According to r2SCAN+U, the (110) surface plane of pyroxene NaGe2VO6 (GeO termination above O) has an outer atoms move out from slab middle (O) of -0.11 Å and an outer atoms move out from slab middle (Ge) of 0.21 Å.
According to DFT (r2SCAN), the (110) surface of Ho2CdGe2 [P4/mbm] (ending in half a plane of Cd over Ho) has an outer atoms move out from slab middle (Cd) of -0.04 Å.
According to DFT (r2SCAN), the (0001) surface plane of rhombohedral ordered Hf0.25Zr0.75Ru [R-3m, no. 166] (half a plane of Zr termination above Ru, Zr, Ru and Hf) has an outer atoms move out from slab middle (Zr) of -0.17 Å.
According to r2SCAN+rVV10, the (11-20) surface plane of rhombohedral ordered Mg0.5Cd0.5Te [R3m, no. 160] (MgCdTe2 termination above MgCdTe2) has an outer atoms move out from slab middle (Te) of 0.22 Å, an outer atoms move out from slab middle (Cd) of -0.57 Å and an outer atoms move out from slab middle (Mg) of -0.56 Å.